When the Ni₃Nb₂Si Laves phase (101̄0) surface (8.3 Å thick) is calculated with DFT-HSE06, the calculated bandgap is 0.00 eV.
When HfZr2Ag (space group P4/mmm) is calculated with HSE12s, the calculated bandgap is 0.00 eV.